First-principles data

- monoclinic ordered SrTe0.6S0.2Se0.2 (space group Cm): HSE volume 34.0 Å³/atom